Calculated properties

HSE06 predicts that Fe2Co (Fd-3m) (remark: doubtful) has a formation energy per atom of 0.11 eV atom⁻¹.
OFR2 predicts that Ta2VSi2C5 (P3m1) has a formation energy per atom of -0.06 eV atom⁻¹.
HSE06 gives TaIrRhZn (I-4m2) a formation energy per atom of -0.77 eV atom⁻¹.
r2SCAN gives BaSr3Cu4Sb4 (C2/m) a formation energy per atom of -0.83 eV atom⁻¹.